DFT results

hybrid DFT (HSE06) gives Hf3TiO8 (Cmmm) (remark: doubtful: it includes the strain energy of another functional's geometry) a relative energy E_rel (reference: Immm ordering) of -0.939 meV/atom.

DFT (PBEsol) gives ordered Sn0.75Ge0.25O2 (Pmm2, orthorhombic) a relative energy E_rel (reference: Immm ordering) of 7.354 meV/atom.

DFT (r2SCAN) predicts that ZrTa2C3 (C2/m) (C2/m order) (remark: doubtful: it includes the strain energy of another functional's geometry) has a relative energy E_rel (reference: Immm ordering) of -11.32 meV/atom.